Calculated properties

[DFT-PBE] beta-Ti: cell parameter a = 3.256 Å, ρ = 4.605 g/cm^3, nearest-neighbor distance averaged over all atoms = 2.820 Å, shortest distance between titanium and a neighbouring atom = 2.820 Å; vs measured: a = 3.32 Å (bcc), density = 4.35 g/cm³ (β, bcc, high-temperature phase)
[DFT-PBEsol] trigonal NaRbCO₃ in P3m1, -1% uniaxial strain along [0001]: cell parameter a = 5.563 Å, c = 7.029 Å, ρ = 2.970 g/cm^3, nearest-neighbor distance averaged over all atoms = 1.752 Å, shortest Na nearest-neighbour distance = 2.408 Å, longest Na–neighbour distance in the first coordination sphere = 3.418 Å
[DFT (r2SCAN)] monoclinic Ge₂SiN₄ in Pm: cell parameter a = 7.898 Å, unit-cell edge length b = 3.021 Å, c = 7.901 Å, ρ = 4.663 g/cm^3, nearest-neighbor distance averaged over all atoms = 1.782 Å, angle between the a and c axes of the conventional cell = 119.9 degrees
[PBE+U] monoclinic Mn₄La₈O₁₇ in C2: cell parameter a = 11.39 Å, unit-cell edge length b = 11.38 Å, c = 6.988 Å, angle between the a and c axes of the conventional cell = 113.9 degrees